{"formula": "ordered In0.5Al0.5Te", "sg": "Cm", "case": "uniaxial [100] strain of -1.5%", "xc": "GAM", "remark": "doubtful: it relaxed to a cell whose proportions differ from the given one's by over 8%", "calculated smallest direct gap [eV]": 1.273}
{"formula": "Be2Si2P3Sb", "sg": "C2", "xc": "SCAN+rVV10", "calculated smallest direct gap [eV]": 1.041}